Calculated properties

We ran HSE06 on an O₂Si≡Si• centre near the SiO2/Si(110) interface (1.4 Å into the amorphous SiO2 from interface 1, total charge 0, reaction: Si-Cl + H2O → Si-OH + HCl) (remark: one path at one site in one model; a higher saddle may be missing; not checked against measurements) and found that its energy of the transition state relative to the neutral passivated site alone and H2O in the gas is 1.02 eV.
We ran HSE06 on the •Ga≡N3 defect near the interface of SiO2 on polar-face Al0.25Ga0.75N (0.6 Å into the Al0.25Ga0.75N from interface 1, the metal face, (0001), of Al0.25Ga0.75N against SiO2, total charge 0, reaction: among the atoms of Ga-Cl + H2O, a step that breaks Al-Cl and forms Al-O) (remark: one path at one site in one model; a more direct path may be much lower; not checked against measurements) and found that its energy of the transition state relative to the neutral passivated site alone and H2O in the gas is 0.53 eV.